Computed values

When the initial uptake of bis(ethylcyclopentadienyl)ruthenium with no inhibitor on TiN(111), with a full layer of O in the places of the next N, and H on one O in three versus methylated amorphous SiO2 (a model of SiOCH), with 2.8 Si-CH3 and 1.4 OH per nm² (under 10 Pa of precursor) is calculated with transition-state theory on r²SCAN+rVV10 (no better than guessing on published processes) (remark: this method missed its lab check on sticking probabilities; first steps on ideal surfaces, not a film's selectivity; one patch of a glass that a learned potential made; the limits are for a further step that takes 1 s or no time; the slab may have a lower form; this approach missed its lab check on selectivity; uptake on SiOCH may be too high; uptake on oxidised TiN is rough), the lower limit of log10 of the uptake rate on oxidised TiN over that on SiOCH (150 °C) is 2.2 and the upper limit of log10 of the uptake rate on oxidised TiN over that on SiOCH (150 °C) is 22.8.